Calculated properties

B3LYP-D4/C-PCM gives the Si(OSiH3)(OH)F-OSiH3 cluster model of SiO2 at the second transition state of Si–O cleavage by H3PO4(aq) with H3O⁺(aq) (3 further explicit waters, etchant at 1 mol/L, its parts already together, associative path; at this point: H transfer) an interatomic distance r(Si-O) for the bond to the departing group of 1.795 Å and a magnitude of the imaginary vibrational frequency of 407 cm^-1.
RPBE//r2SCAN+rVV10 predicts that the reaction SiH2Cl* + H* → SiH2* + HCl(g) (elimination from an adsorbed fragment; the group's Cl leaves with the other site's H) at neighbouring atoms of two dimers in one row (Ge-SiH2Cl and Ge-H) on otherwise H-passivated Ge(001)-2×1 surface (lateral cell area of 2.56 nm²) (remark: not checked against measurements; the path ends above the lowest product, and the step's own rise may be far lower; the path's product lies well above the lowest) has an energetic span δE, max(E_j − E_i) with state j after state i, desorption included of 2.49 eV.
r2SCAN meta-GGA gives silicon at the coincidence-lattice interface between the (0001) face of Ru and the (001) face of TiN (1 solute per 1.01 nm², 16:11 surface unit cell match, twist angle 4.3°, TiN strain 3.1% and -0.2%) (remark: not checked against measurements; an idealized interface, with no sites tried inside the TiN) a surface segregation energy E_seg^surf relative to substitution in bulk Ru, solute on the TiN fracture surface (negative if bound) of 1.15 eV.
RPBE predicts that Mg diffusion within the Σ5 symmetric tilt grain boundary with (310) boundary plane and [001] tilt axis in fcc Al (remark: the same calculation in r2SCAN missed its lab check) has an E_m of the Mg–vacancy complex on Al sites, ∥ [001] of 0.70 eV, an E_m of the Mg–vacancy complex on Al sites, ∥ [1-30] of 0.85 eV, a Mg interstitial/interstitialcy migration energy, [001] direction of 0.86 eV and a Mg interstitial/interstitialcy migration energy, [1-30] direction of 0.96 eV.
ωB97M-V/SMD//B3LYP-D4 gives the aqueous cleavage of the Si-N bond of Si(NH2)(OH)2-NHSiH3 (a cluster model of silicon nitride) by water (helped by NH3) (3 further explicit waters, etchant at 1 mol/L, associative path) (remark: this method missed its lab check) a relative Gibbs energy of TS4 (hydrogen transfer, 25 °C, separated reactants taken as zero) of 35.6 kJ mol⁻¹, a free energy of the adduct INT4 relative to the isolated reactants at 25 °C of 20.3 kJ mol⁻¹ and a relative free energy of the product complex (PC) at 25 °C, with the sum of the isolated reactants set to zero of -3.0 kJ mol⁻¹.
DD-r2SCAN gives substitutional N on the O site complexed with substitutional Sn on the Hf site (NO–SnHf) in monoclinic hafnium dioxide (ground-state structure at each charge state q) (remark: not checked against measurements) a relaxation volume at charge +1, Fermi level at the top of the valence band of 2.2 Å³, an Ω_rel for q = +1 with E_F at the conduction-band minimum of 3.4 Å³, a biaxial strain coefficient of the formation energy ((001) plane, tensile strain positive) in charge state +1, Fermi energy at the valence-band maximum of 18 meV/% and a first derivative of the defect formation energy with respect to tensile strain, [100] uniaxial stress, q = +1, Fermi level pinned at the top of the valence band of 7 meV/%.
rev-vdW-DF2 predicts that iodine-assisted abstraction SiH4* + I* → SiH3* + HI* on Mo(110) precovered with 6.2 I per nm² (lateral cell area: 1.12 nm²) (remark: not checked against measurements; the layer rearranges into a higher form than its reference, and a lower one may exist; it may split as it lands; an adsorbed state may be short-lived) has a reaction energy with each species adsorbed separately of 1.08 eV.
G0W0@ωB97X-D3(BJ)//ωB97X-D3(BJ) predicts that gaseous NiCp2 (name: bis(cyclopentadienyl)nickel) (remark: not checked against measurements) has a binding energy of occupied level 13 counted down from the HOMO, degenerate levels counted once of 13.0 eV, a binding energy of occupied level 14 counted down from the HOMO, degenerate levels counted once of 13.5 eV, a binding energy of occupied level 15 counted down from the HOMO, degenerate levels counted once of 13.7 eV, a binding energy of occupied level 16 counted down from the HOMO, degenerate levels counted once of 13.9 eV, a binding energy of occupied level 17 counted down from the HOMO, degenerate levels counted once of 17.3 eV and a binding energy of occupied level 18 counted down from the HOMO, degenerate levels counted once of 17.5 eV.
r2SCAN with a full core hole gives an O atom (neighbours Ga at 1.87 Å (which has 4 O), Zn at 2.00 Å (4 O), Zn at 2.05 Å (4 O), Zn at 2.13 Å (4 O)) in amorphous gallium zinc oxide with an atomic Ga:Zn ratio of 1:2 (defect-free, melt-quenched sample 7, broadened by 1 eV, energy scale aligned to the experimental peak of ZnO) (remark: such values missed their lab check; a learned potential made the glass) a photon energy at which the O K-edge absorption cross section first reaches 0.25 Mb of 532.20 eV, an O K-edge XAS centroid (528–548 eV) of 538.77 eV, a X-ray absorption peak energy E_p (O K edge, 1st of 3 peaks) of 535.2 eV, an absorption peak position E_peak at the O K edge (peak 2 of 3) of 537.9 eV and an energy position of peak 3 of 3 in the O K-edge absorption spectrum of 544.5 eV.
RPBE//r2SCAN+rVV10 predicts that a neutral Sb atom on N's site in clean (11-20) face of GaN (lateral cell area of 1.14 nm²) (remark: r2SCAN+rVV10 missed its lab check; includes a rearrangement of the surface) has a segregation energy from the fifth to the second atomic layer (negative if favourable) of -1.31 eV and a segregation energy E_seg in the third atomic layer relative to the fifth (negative if favourable) of -0.52 eV.
HISS predicts that a Pt interstitial defect (Pt_i) in sapphire (aluminium oxide) (total magnetization (μB): 1 for q = +1, 0 for q = 0) (remark: one vibration describes it poorly; such values missed their lab check) has a HR factor, q = +1, starting at the q = 0 geometry of 70, an effective vibrational energy ħΩ of the charge +1 state along the +1/0 configuration coordinate of 26 meV, a HR factor, q = 0, starting at the q = +1 geometry of 71, an effective vibrational energy ħΩ of the charge 0 state along the +1/0 configuration coordinate of 26 meV, an emission linewidth at 0 K for electron capture by the +1 charge state of 0.50 eV and a full width at half maximum of the emission band at 0 K for hole capture at charge 0 of 0.51 eV.
r2SCAN ΔSCF on r2SCAN+rVV10 geometries gives an F atom (in C4HF5, which has no bond to the surface; bonded to C; F-C 1.34 Å) of reacted hexafluorobutadiene (split into C4HF5 (with H from the slab, with no bond to the surface) and HF (with H from the slab, with no bond to the surface)) on TiN(111) with a complete O monolayer at the would-be N positions and 1/3 ML of H bound to O (coverage = 1.08/nm2) (remark: not checked against measurements; an idealized termination; other products may be lower; a charge-transfer final state, so the main line may lie higher) an E_B(F 1s) plus adsorbate-free surface work function, minus E_B of F bonded to C in gaseous C4F6 (F–C 1.35 Å) of -2.88 eV and a final-state (screening) part of the F 1s shift (relative to F bonded to C in gaseous C4F6, F-C 1.35 Å, after adding the adsorbate-free surface's work function) of -0.80 eV.